According to r2SCAN, the (112) surface of Pd3Al2 in I4/mmm has a specific surface energy of 1.58 J/m2.

At the r2SCAN level, the hexagonal Ti₄SiC₂(101̄1) surface in P6₃/mmc, #194 shows a WF of 3.83 eV.

At the r2SCAN+rVV10 level, tetragonal Si₃As₄ in I4̄2m, #121 shows a ρ_calc of 4.23 g/cc, a formation energy ΔEcp relative to the most competing phases of 53 meV atom⁻¹ and a cohesive energy of 3.87 eV per atom.

According to r2SCAN, the cubic K₄Si₂₃(210) surface in Pm3̄n, #223 has a specific surface energy of 0.72 J/m2.